Formula	Space group	System	Method	Remark	ω_max(Γ) [cm^-1]
GaBP2	No. 156	-	GGA-PBEsol	without LO-TO splitting	707
Au4InBi	No. 146	[0001] axis strained uniaxially by -1.5%	PET-MAD-S 1.6 (machine-learned potential)	without LO-TO splitting	169
InAuP2	P-4m2	on the lattice of InGaP2	PW91	without LO-TO splitting	299
Zn2SSe	P3m1	at 3 GPa	GGA-PBE	without LO-TO splitting	333
rock-salt titanium(IV) carbide	No. 225	-	GFN1-xTB (tight binding)	without LO-TO splitting	379
cubic caesium lead bromide	No. 221	[111] axis strained uniaxially by -0.8%	PBE+D3(BJ)	without LO-TO splitting	94
Cd2AsCl	No. 156	-	CHGNet 0.3.0 (machine-learned potential)	without LO-TO splitting	153
GaS (gallium monosulfide)	-	atomically thin sheet, in-plane uniaxial ε = -0.8%, ⊥ shortest lattice translation	GGA-PBE	without LO-TO splitting	350